Calculated properties

* monoclinic CaVP$_2$Se$_6$ in P2/c: r²SCAN+rVV10 net magnetic moment 0.00 μB per atom
* cubic Cs$_2$KSrF$_6$ in Fm$\bar{3}$m: r2SCAN net magnetic moment 0.10 μB per atom
* trigonal CaCd$_2$P$_2$ in P$\bar{3}$m1: r2SCAN net magnetic moment 0.00 μB per atom
* EuPt3B in Fd-3m: r2SCAN net magnetic moment 1.38 μB per atom
* monoclinic NbBr$_5$ in C2/m: r²SCAN+D4 net magnetic moment 0.00 μB per atom
* tetragonal NiMnF$_4$ in I4$_1$md: r2SCAN net magnetic moment 0.00 μB per atom
* orthorhombic KV$_2$F$_5$ in Imm2: r²SCAN+U net magnetic moment 0.00 μB per atom
* Zr2As in P63/mmc: r2SCAN net magnetic moment 0.12 μB per atom
* KVOF3 in Aea2: r²SCAN+rVV10 net magnetic moment 0.00 μB per atom
* NdScSb in I4/mmm: PBE (remark: 4f moments left out) net magnetic moment 0.00 μB per atom
* orthorhombic K$_2$AuIn in Cmcm: r2SCAN net magnetic moment 0.00 μB per atom
* tetragonal TaPt in P4/mmm: PBE net magnetic moment 0.00 μB per atom
* tetragonal CeCr$_2$Si$_2$C in P4/mmm: r2SCAN net magnetic moment 0.61 μB per atom
* hexagonal Eu$_2$BeZnSi$_2$ in P$\bar{6}$m2: r2SCAN net magnetic moment 2.35 μB per atom
* monoclinic Li$_5$Mn$_3$O$_8$ in C2/m: r²SCAN+U (remark: the magnetic order is undecided) net magnetic moment 0.62 μB per atom
* ScFe2Co in R-3m: r2SCAN net magnetic moment 1.46 μB per atom
* AlAsO4 in I-4: HSE06 net magnetic moment 0.00 μB per atom
* TiMnAs in Pnma: r2SCAN net magnetic moment 0.69 μB per atom
* ilmenite-type NiMnO$_3$ in R$\bar{3}$: r²SCAN+rVV10 net magnetic moment 0.20 μB per atom [experiment: saturation moment per atom 0.088 μB (298 K, room temperature, not ground state)]
* tetragonal Ba$_2$PbO$_4$ in I4/mmm: HSE06+D3 net magnetic moment 0.00 μB per atom
* TaMoS4 in Pm: r²SCAN+rVV10 net magnetic moment 0.00 μB per atom
* CsBiF6 in R-3: PBE net magnetic moment 0.00 μB per atom
* monoclinic KMnCrS$_4$ in P2$_1$/m: PBE net magnetic moment 0.43 μB per atom
* rhombohedral Cs$_3$AgS$_2$ in R$\bar{3}$c: r²SCAN+rVV10 net magnetic moment 0.00 μB per atom
* triclinic H$_5$P$_3$O$_5$Cl$_4$ in P1: r²SCAN+D3 net magnetic moment 0.00 μB per atom
* RaOs2O6 in Amm2: r2SCAN net magnetic moment 0.00 μB per atom
* trigonal Sc$_3$SeBr$_7$ in P3m1: r²SCAN+rVV10 net magnetic moment 0.00 μB per atom
* tetragonal Mn$_2$Pd in I4/mmm: PBE net magnetic moment 0.00 μB per atom
* orthorhombic LuPdSn in Pnma: r2SCAN net magnetic moment 0.00 μB per atom
* cubic TaNSe in P2$_1$3: r²SCANh net magnetic moment 0.00 μB per atom
* KBiTc2O6 in R3: HSE06+D3 net magnetic moment 0.00 μB per atom
* hexagonal Gd$_3$Rh$_2$In$_4$ in P$\bar{6}$2m: r2SCAN net magnetic moment 0.00 μB per atom